We ran GW (G0W0@r2SCAN) on La2Cu2SO3 in R-3m and found that its onset of strong absorption (10 per μm) is 3.439 eV, its reflectance at 589 nm is 16.51 %, its refractive index at 589 nm is 2.369, its extinction coefficient at 589 nm is 0.000, its refractive index at 193 nm is 2.008 and its extinction coefficient at 193 nm is 1.103.
We ran r2SCAN on an Er-on-Sr substitution in cubic perovskite SrTiO3 (1 out of 8) (remark: doubtful: the cell's symmetry or starting geometry may have kept it from a lower structure) and found that its substitution energy is -0.4 eV.
When a (101)-oriented surface of Hf8Sn in I4/mmm (thickness t = 7.8 Å) is calculated with LDA (remark: doubtful: it includes the strain energy of another functional's geometry), the surface energy is 2.1 J/m2.
We ran BEEF-vdW on a P-on-Sn substitution (next to 2 Ge and 2 Sn) in ordered Sn0.25Ge0.75 in P-1 (1 out of 8) and found that its density of states within about 0.4 eV of the Fermi level is 0.148 states/eV per atom.
When a neutral In monovacancy in Cu7In in Fm-3m (supercell size: 32 atoms) is calculated with HSE03, the density of states within about 0.4 eV of the Fermi level is 0.229 states/eV per atom.
We ran r2SCAN+rVV10 on a sheet of Pt3TiTeSe7 in Cm (2-layer-thick film) (remark: doubtful) and found that its ionization energy is 5.6 eV.
When PtNb2S4Se2 in C2/m is calculated with rVV10 (remark: without LO-TO splitting), the top optical phonon is 358 cm-1.
When a sheet of CaO4Cl2 in Ccce (1 layer) is calculated with GW (G0W0@r2SCAN) (remark: doubtful), the theoretical smallest direct gap is 6.780 eV.